Simulation summary

- SiC (P6_3mc), B_C at a 90° C-core Shockley partial on the (0001) basal plane, 4H polytype, Burgers vector 1/3⟨1-100⟩, line along ⟨11-20⟩, glide plane (0001), core structure: glide set, with the double-period reconstruction, one defect per 12.3 Å of line: r²SCAN nearest-neighbor distance of B in bulk, q = -1 1.91 Å, q_Löwdin(B), bulk, defect charge -1 -1.15 e
- decomposition of surface-bound (CH3)2NNH2 to surface-bound CH3N(CH2)NH2 and hydrogen adatom on Ru(0001): r2SCAN+rVV10//rev-vdW-DF2 (remark: the same calculation in rev-vdW-DF2 missed its lab check) reaction barrier measured from the adsorbed reactant 0.54 eV, transition-state energy relative to the gas-phase reactant -1.52 eV
- aqueous-phase conversion of [Si(C6H4O2)(OH)3]⁻ to [SiO(C6H4O2)(OH)2]²⁻ with release of H⁺, ligand, in any protonation state: catecholate: ωB97M-V/SMD//B3LYP-D4 with 12 explicit outer waters (remark: this method missed its lab check; the method's mean absolute error on like measurements is 1.6 log units) pKa value at 25 °C 12.6, standard Gibbs free energy of reaction at 25 °C 71.6 kJ mol⁻¹
- HfO2 (P2_1/c), monoclinic baddeleyite, a < b < c, β = 100°, under uniaxial compressive stress along [001]: r²SCAN (remark: past the first instability in r2SCAN) minimum Christoffel stiffness over all directions and polarizations (20% strain in compression) 77.0 GPa, minimum Christoffel stiffness over all directions and polarizations (22% strain in compression) -7.4 GPa
- a 5-atom W cluster on Rh(111), unreacted with the surface: RPBE (remark: the same calculation in r2SCAN+rVV10 missed its lab check; rests on an intact structure that is metastable against reacting with the surface) energy of the heaped or upright form less the flat-lying form 0.59 eV
- β-Si3N4(0001) bearing 6.0 NH2 groups and 6.0 NH groups per nm², reaction N-SiH3* + NH3 + NH3 → N-SiH2(NH2)* + H2 + NH3 (co-reactant's ligand exchange; following N-H* + SiH3(NiPr2) → N-SiH3* + HNiPr2; the grafted Si is bonded to one NH of the surface), 1.50 nm² surface cell: rev-vdW-DF2//r2SCAN+rVV10 (remark: r2SCAN+rVV10 missed its lab check on barriers) activation energy from the adsorbed state 1.14 eV, relative energy of the transition state (zero = separated reactants) 0.49 eV, reverse barrier from the adsorbed products 1.35 eV
- C54 TiSi2 (Fddd), Ni migration by the vacancy mechanism, path: the lowest for long-range travel along one line, on Ti's site, paired with a vacancy of Ti: GGA-PBEsol (remark: not checked against measurements) lowest eigenvalue of the saddle-point elastic dipole tensor relative to the orientation-averaged ground state (positive for lattice expansion) 1.6 eV, second-largest eigenvalue of the migration dipole tensor P_sad − ⟨Pgs⟩, ground state averaged over its orientations, positive sign for dilation 8.3 eV, largest eigenvalue of ΔPij = Pij(saddle) − ⟨Pij(ground state)⟩ averaged over orientations (positive for lattice expansion) 17.1 eV
- wurtzite GaN with 25% Zn and 25% Ti on the cation sublattice, zero pressure, one Ga24Zn12Ti12N48 SQS, single-domain state: HSE06 (remark: not checked against measurements) elastic stiffness constant C11 297 GPa, elastic stiffness constant C12 133 GPa, elastic stiffness constant C13 116 GPa, elastic stiffness constant C33 290 GPa, elastic stiffness constant C44 77 GPa
- pristine aluminum (111) substrate, surface Al atom (bonded to 6 Al, and to Mo of the adsorbate; 0.4 Å above the adsorbate-free surface's top heavy atom) beside reacted MoO2Cl2 (split into ClMo (on Al), 2 × O (on Al) and Cl (on Al)), 0.91 nm⁻² coverage: r2SCAN on r2SCAN+rVV10 geometries (remark: other products may be lower) ground-state partial charge on Al from Bader analysis 0.68 e, Bader charge of Al with the core hole (hole charge included) -0.70 e
- C adlayer on the Mo(111) surface, surface cell area 1.2 nm²: rev-vdW-DF2 (remark: the surface itself rearranges) mean reaction energy per adsorbate for forming the adlayer from CH4(g) and H2(g), at 5.8 nm⁻² 0.96 eV, mean reaction energy per adsorbate for forming the adlayer from CH4(g) and H2(g), at 7.5 nm⁻² 0.94 eV, mean reaction energy per adsorbate for forming the adlayer from CH4(g) and H2(g), at 8.3 nm⁻² 0.99 eV
- ionizing collision of an electron with a free RuH(CO)2 molecule producing Ru(CO)2 + H⁺ + 2e: ωB97M-V//ωB97X-D3(BJ) (remark: not checked against measurements) reaction threshold energy from thermochemistry at 0 K 16.26 eV
- SiCl3OH adsorption on Ru/Si-terminated CsCl-type RuSi(110): detailed balance with unit sticking on r2SCAN+rVV10//rev-vdW-DF2 (remark: the same calculation in rev-vdW-DF2 missed its lab check on binding energies) log10 k_des (s⁻¹) at 200 °C 10.1, log10 k_des (s⁻¹) at 300 °C 11.2, log10 k_des (s⁻¹) at 400 °C 12.0
- (0001)-oriented α-Al2O3 with its surface hydroxylated to 15.3 bridging OH per nm², C atom (in C3H8HfN; bonded to 3 H and N) of the adsorbed product of the step O-H* + (O)2Hf(NEtMe)2* → (O)3Hf(NEtMe)* + HNEtMe (earlier: Hf(NEtMe)4 binds at O-H and loses NEtMe as HNEtMe, then the grafted group loses NEtMe as HNEtMe to another O-H), 0.73 nm⁻² coverage: r2SCAN on r2SCAN+rVV10 geometries (remark: the product may have lower forms) ground-state partial charge on C from Bader analysis 0.36 e, Bader charge of C with the core hole (hole charge included) -0.75 e, change in adsorbate Bader electron population from the ground state to the core-hole state (overestimates electron transfer) 0.16
- hydroxylated monoclinic ZrO2(-111), with 4.5 bridging OH per nm², carrying the product of Mo(CO)6 → Mo(CO)5* + CO, H2 adsorbed, 1.33 nm² slab cell, gas phase at 10 Pa: transition-state theory on r2SCAN+rVV10 (remark: not checked against measurements) common logarithm of the fraction of sites occupied by the intact molecule at equilibrium at 250 °C, disregarding reactions -7.9
- WSi2 (I4/mmm), B at a vacancy trap on the W sublattice, B coordinated by 4 Si and 3 W: PBEsol on rescaled r2SCAN geometries (remark: not checked against measurements) binding energy Eb between the vacancy and the B interstitial (zero-point vibrations omitted, positive if binding is favourable) 0.80 eV, vacancy trap binding energy for the boron interstitial (attraction positive, r2SCAN ZPVE included) 0.79 eV
- Cl⁻ formation from gaseous TaHCl by electron-induced ion-pair dissociation, leaving TaH⁺: PBE0-D3(BJ)//ωB97X-D3(BJ) (remark: not checked against measurements; a ground state's spin is unsure) reaction threshold energy from thermochemistry at 0 K 8.60 eV
- amorphous Cu50Ta50 with one Ta atom replaced by Ir, averaged over sites: RPBE on r2SCAN geometries (remark: not checked against measurements; a learned potential made the glass; only 2 sites gave a value) E_f of the substitutional defect relative to bulk Ir and bulk Ta -0.97 eV
- amorphous TiO2 with 4.1 OH per nm², reaction O-H* + TiCl4 → O-TiCl3* + HCl at a full inhibitor layer of aniline (bound by aniline + OH* → C6H6N* + H2O; 2.7 per nm²), less one molecule per cell,, 1.46 nm² cell, gas at 10 Pa: transition-state theory on rev-vdW-DF2//r2SCAN+rVV10 (remark: not checked against measurements; one patch of a glass that a learned potential made; with estimated vibrations) log10 of the net rate per site in s⁻¹ at 150 °C, for this reaction in the absence of competing ones 3.1, log10 of the net rate per site in s⁻¹ at 250 °C, for this reaction in the absence of competing ones 4.2, log10 of the net rate per site in s⁻¹ at 350 °C, for this reaction in the absence of competing ones 4.2
- amorphous In-Ga-Zn-O (In:Ga:Zn = 2:2:1), O atom (bonded to 1 In, 1 Ga and 1 Zn at 1.83 to 2.10 Å), melt-quench model no. 8, without defects: HSE06 on r2SCAN geometries (remark: such values missed their lab check; a learned potential made the glass) C_Q (e²qQ/h) of ¹⁷O 4.39 MHz
- isolated neutral Y–Ba diatomic system, lowest electronic state found, classical scattering, repulsive part of the potential, vs. center-of-mass energy: scalar-relativistic r2SCAN (remark: not checked against measurements) σm at 100 eV 5.92 Å², σm at 300 eV 3.63 Å², σm at 1000 eV 1.92 Å², σm at 3000 eV 1.03 Å²
- pristine (100) facet of Cu, ordered monolayer of the phosphonic acid C10H6F17O3P (R-PO(OH)2 → RPO3* + H2, R = 1H,1H,2H,2H-perfluorodecyl): r2SCAN+rVV10 on rev-vdW-DF2 geometries (remark: not checked against measurements; a small difference, which magnifies errors) reaction energy per additional molecule as coverage goes from 2.25 to 2.63 nm⁻² (negative if favourable) -3.2 eV, reaction energy per additional molecule as coverage goes from 2.63 to 3.16 nm⁻² (negative if favourable) -2.6 eV
- GaAs (F-43m), Y substituting for Ga at an intrinsic stacking fault (ISF) on (111), defect charge of 0: r2SCAN (VASP) relaxation volume at a bulk-like site far from the fault plane 21.0 Å³
- the gas-phase dissociative ionization e⁻ + CFClI2 → CFClI⁺ + I + 2 e⁻: B2GP-PLYP-D3(BJ)//ωB97X-D3(BJ) (remark: this method's mean absolute error is over its lab check's limit) reaction threshold energy from thermochemistry at 0 K 9.67 eV
- the gas-phase reaction Se(NMe2)2 → SeH(NMe2) + MeN=CH2: transition-state theory on CCSD(T)//PBE0-D3(BJ) (remark: not checked against measurements) log10 of the high-pressure-limit unimolecular rate constant k∞ in s⁻¹ at 200 °C -7.4, log10 of the high-pressure-limit unimolecular rate constant k∞ in s⁻¹ at 300 °C -3.7, log10 of the high-pressure-limit unimolecular rate constant k∞ in s⁻¹ at 400 °C -1.0
- 3R-MoS2, point defect Co_Mo: r2SCAN+rVV10 with HSE06 band edges (remark: this method missed its lab check on levels) zero-phonon line for electron capture in charge state 0 0.78 eV, structural relaxation energy after a defect of charge 0 captures an electron 0.15 eV, mean energy of the phonons coupled to electron capture by a center of charge 0 28 meV, lower bound to the Huang-Rhys S factor for electron capture at a centre in charge state 0 5.4, classical electron capture barrier ΔEb (initial charge 0) 0.66 eV, emission linewidth at 300 K for electron capture by the 0 charge state 0.22 eV
- H⁻ formation from gaseous CF3CH2OH by electron-induced ion-pair dissociation, leaving CF3CHOH⁺, parent molecule: 2,2,2-trifluoroethanol: B2GP-PLYP-D3(BJ)//ωB97X-D3(BJ) (remark: not checked against measurements) reaction threshold energy from thermochemistry at 0 K 11.70 eV
- aqueous equilibrium [GeCl2(OH)2(H2O)] + Cl⁻ + H⁺ ⇌ [GeCl3(OH)] + 2 H2O: LC-ωPBE-D3(BJ)/SMD//B3LYP-D4 with no outer waters and a literature proton hydration energy (remark: not checked against measurements, and ωB97M-V/SMD's mean absolute error on binding constants is 8.1 log units) log Keq at 25 °C 8.4
- substitution step from [Ti(OH)4(H2O)2] + H3PO4 to [TiO(HPO4)(H2O)4] + H2O in water, ligand, in any protonation state: phosphate: PBE0-D3(BJ)/SMD//B3LYP-D4 with 12 explicit outer waters (remark: not checked against measurements, and ωB97M-V/SMD's mean absolute error on binding constants is 1.8 log units) log Keq at 25 °C 6.7
- the gas-phase ion-pair formation e⁻ + Ni(O)H → NiH⁺ + O⁻ + e⁻: PBE0-D3(BJ)//ωB97X-D3(BJ) (remark: not checked against measurements; a ground state's spin is unsure) reaction threshold energy from thermochemistry at 0 K 10.12 eV
- quartz (SiO2) (P3_221), (H_i + V_Si) complex, charge -1, C1 symmetry, atom: the defect's H, with 1 O as neighbours: r²SCAN (remark: may depend on the cell's size and k-points) largest principal self-force constant with all other atoms frozen 14.5 eV/Å², on-site force constant along the intermediate principal axis (all other atoms fixed) 4.50 eV/Å², lowest eigenvalue of the single-atom Hessian (all other atoms frozen) 4.13 eV/Å², harmonic zero-point energy difference (H minus D) 73 meV
- Mg/Ta co-substituted anatase TiO2 with 4 Mg and 8 Ta on the Ti sublattice per 12 f.u., most stable of the configurations tested, unstressed P-1 structure, axes as in ideal anatase with a ≤ b: PBEsol on r2SCAN+rVV10 geometries (remark: this method missed its lab check) ε∞,aa 4.39, high-frequency dielectric constant along b 4.57, optical-frequency dielectric constant for E ∥ c 4.17
- W (Im-3m), Pt_W at the 1/2⟨111⟩ edge dislocation, 1/2⟨111⟩(110) slip system, dislocation line along ⟨112⟩, one defect every 7.7 Å along the dislocation: GGA-PBEsol distance between Pt and its closest neighboring atom in the bulk 2.77 Å, Löwdin atomic charge on Pt (bulk) 0.40 e